r²SCAN + spin-orbit coupling predicts that NbFeRh<sub>6</sub> in P4/mmm, #123 has an orbital magnetic moment of iron with spins along c of 0.059 Bohr magnetons, a μ<sub>orb</sub> of Nb (spins ∥ a) of 0.001 Bohr magnetons and a μ<sub>orb</sub> of Fe (spins ∥ a) of 0.057 Bohr magnetons.
r²SCAN+rVV10 predicts that AlAs(110)/trigonal GeO<sub>2</sub>(10-10) has a work per unit area to separate the interface into two free surfaces of 1.64 J m⁻².